4H-SiC in P63mc, fluorine at an interstitial site (F_i), 4H polytype, charge -1, no free-carrier scattering, 1e20 defects/cm³, averaged over directions; HSE06 (partly with r²SCAN force constants) + T-matrix and Boltzmann transport (remark: the same calculation in r2SCAN missed its lab check on dopants that give free carriers; the defect's scattering is probably a little low; from a small supercell, whose images affect the defect strongly); lattice contribution to the thermal conductivity at 200 K: 576 W m-1 K-1; lattice contribution to the thermal conductivity at 400 K: 221 W m-1 K-1; lattice contribution to the thermal conductivity at 600 K: 139 W m-1 K-1